Calculated properties

LDA predicts that the (110) Ti₂WNi surface [P4/mmm] (d_slab = 10.9 Å) (remark: doubtful: it includes the strain energy of another functional's geometry) has a surface energy of 2.6 J/m².
rev-vdW-DF2 predicts that a V_Ba⁰ center (10-fold site) in Ba₂Cd₂Sb₃ [C2/m] (28 atoms per supercell, pure elements as reference) (remark: doubtful: it includes the strain energy of another functional's geometry) has a formation energy of 3.9 eV.
HSE12s gives the (010) silver permanganate surface [P2₁/c] (d_slab = 12.5 Å) a theoretical smallest direct gap of 1.653 eV.
TM gives a two-dimensional crystal of SnGeS₂Se₂ [Cm] (1 monolayer) a hole mass (harmonic mean over directions) of 0.507 m_e.